First-principles data

PBEsol+D3(BJ) gives Se on the Br site (SeBr) (next to 2 K and 2 Sr) in orthorhombic Br₃KSr [Cmcm] (1 in 18) a total spin moment per cell of 1 μB and a largest on-site spin moment of 0.354 μB.
r2SCAN+D3(BJ)-ATM+SOC predicts that a (0001) slab of D024 Pt₃Ti (11.2 Å film) has a surface energy of 2.23 J m-2.
r²SCAN gives a (112̄0) slab of rhombohedral GaO₂Pd [R3̄m] (5.9 Å film) a surface energy of 1.38 J m-2.
BLYP predicts that neutral antisite Au on the Zn sublattice (AuZn) in cubic AuTiZn₂ [Fm3̄m] (32-atom cell, from the pure elements) (remark: doubtful: it includes the strain energy of another functional's geometry) has a formation enthalpy of 0.06 eV.
PET-OMAD-S (machine-learned potential) gives monoclinic BeCd₃SeTe₃ [Cm] an atomic volume of 29.3 Å³/atom.
r²SCAN gives the neutral Ru vacancy (VRu) in tetragonal C₂MnRuY [I4̄m2] (25-atom cell) (remark: doubtful: it relaxed to a cell whose proportions differ from the given one's by over 8%) a N(E) within ~0.4 eV of EF of 0.446 states/eV per atom, a spin polarization near the Fermi level of -3.44 %, a total spin moment per cell of 11.41 μB and a largest on-site spin moment of 2.533 μB.
MACE-MPA-0 (machine-learned potential) gives the neutral Sn vacancy (VSn) in orthorhombic MgN₄Sc₂Sn [Pmm2] (32-atom cell, from the pure elements) a formation enthalpy of 4.68 eV.
GGA-PBEsol predicts that monoclinic HfMoO₆Zr [Cm] has a formation energy of -2.95 eV atom⁻¹.
r2SCAN+D3(BJ)-ATM predicts that a neutral C vacancy in a sheet of Ti2CF2 (45-atom cell) has an electron work function of 4.62 eV.
LDA gives La on the Ca site (LaCa) (site 1 of 2) in monoclinic Al₃Ca₂Si₄ [P2₁] (1 in 8) a N(E) within ~0.4 eV of EF of 0.393 states/eV per atom.
r2SCAN+SOC predicts that the neutral Al vacancy (VAl) (site 3 of 3) in tetragonal Al₈NiY₂ [P4/mmm] (33-atom cell) has a N(E) within ~0.4 eV of EF of 0.296 states/eV per atom.
vdW-DF3-opt2 predicts that the (100) surface of BaAu2GaGe [P4/nmm] (9.2 Å film) (remark: doubtful: it includes the strain energy of another functional's geometry) has a surface energy of 0.87 J m-2.
HSE predicts that a (100) slab of triclinic BaSiTe₃ [P1̄] (5.6 Å film) has a theoretical band gap of 2.05 eV.
GGA-PBEsol predicts that the (110) surface of Pt5Ge2 [C2/c] (9.9 Å film) has an electron work function of 5.40 eV.
SCAN+rVV10 predicts that Ga on the Cd site (GaCd) in orthorhombic CdCl₃K [Imma] (1 in 6) (remark: doubtful: it includes the strain energy of another functional's geometry) has a substitution energy of 1.34 eV.
MACE-MPA-0 (machine-learned potential) gives neutral interstitial Mg (Mgᵢ) in D019 Mg₃Y [P6₃/mmc] (24-atom cell, Mg-rich) a formation enthalpy of 1.31 eV.
rVV10 gives Cr on the Mo site (CrMo) (next to 6 S) in monoclinic Mo₃NbS₇Se [Pm] (1 in 6) a N(E) within ~0.4 eV of EF of 0.319 states/eV per atom, a spin polarization near the Fermi level of -10.19 %, a total spin moment per cell of 0.560 μB and a largest on-site spin moment of 0.879 μB.
PET-MAD-S 1.6 (machine-learned potential) gives Ti2CPb [C2/m] a bulk modulus B0 of 121 GPa.
GGA-PBEsol gives the neutral Ge vacancy (VGe) (site 1 of 3) in orthorhombic Ge₄Nb₃Ti₃ [Amm2] (40-atom cell, from the pure elements) a formation enthalpy of 3.20 eV.
DD-r2SCANH gives N on the O site (NO) (6-fold site) in cubic Ca₆O₈Pt [Fm3̄m] (1 in 32) a total spin moment per cell of 1 μB and a largest on-site spin moment of 0.557 μB.
GGA-PBEsol gives Na on the Pb site (NaPb) (site 3 of 3) in orthorhombic ordered PbSe₀.₂₅Te₀.₇₅ [Pmmm] (1 in 16) a theoretical energy gap between occupied and unoccupied states of 0.000 eV.
vdW-DF3-opt1 gives a (110) slab of tetragonal MgZr [P4/nmm] (10.8 Å film) (remark: doubtful: it includes the strain energy of another functional's geometry) a surface energy of 1.42 J m-2.
GGA-PBEsol gives monoclinic As₅La₆Sb [C2/m] a formation energy of -1.48 eV atom⁻¹.
AM05 gives Pb substituting for Al in BaPd2Al [R-3m] (1 in 8) (remark: doubtful: it includes the strain energy of another functional's geometry) a substitution energy of 0.97 eV.
r²SCAN predicts that MgPbSSe [P-6m2] (remark: doubtful) has an average electron effective mass of 0.68 mₑ.
r2SCAN+D3(BJ) predicts that orthorhombic Ag₂SnTe₃ [Cmc2₁] (remark: doubtful: the gap is so narrow that the bands may be inverted) has an average electron effective mass of 0.05 mₑ.
r²SCAN predicts that orthorhombic PbSSnTe [Pmm2] has a ρ_calc of 6.728 g/cm3, an average nearest-neighbor distance of 2.943 Å, an a of 4.327 Å, a b-axis lattice constant of 6.256 Å, a cell length c of 8.856 Å and a mean nearest-neighbour (NN) distance of sulfur for a coordination number of 6 of 3.029 Å.
HSE predicts that the (100) surface of Mg2CdZn2Se5 [I-4m2] (6.2 Å film) has an average nearest-neighbor distance of 2.486 Å, a film thickness measured between the outermost atomic centers of 4.529 Å and a smallest interatomic separation of 2.421 Å.
HSE gives a (110) slab of monoclinic CdISbSe₂ [C2/m] (7.9 Å film) an ionization potential of 6.57 eV.
r2SCAN+D3(BJ) gives trigonal Br₆Li₂Pd [P3̄1m] an a of 6.481 Å and a cell length c of 6.261 Å.
PET-OMAD-S (machine-learned potential) predicts that trigonal Nb₂Ru₃Ti [P3̄m1] has an elastic stiffness coefficient c44 of 48.12 GPa, a Poisson's ratio (Voigt–Reuss–Hill average) of 0.393, an isotropic aggregate VP of 5.518 km/s, an isotropic aggregate VS of 2.316 km/s and a Debye temperature from elastic constants of 315.9 K.
HSE gives a (101) slab of tetragonal CuRh₅ [P4/mmm] (5.2 Å film) an electron work function of 4.80 eV.